DFT results

When the Ta 4f7/2 photoelectron line of wolframite-type TaGaO4 is calculated with DFT-HSE06, the binding energy from the valence band top is 22.63 eV.